Computed values

TaMo7Ge4Si12 (P4/mmm) by r2SCAN → crystal density 7.13 g/cm3, decomposition energy (negative if stable) 72 meV per atom, crystal binding energy relative to isolated atoms 5.29 eV per atom, DOS at E_F 0.12 per eV per atom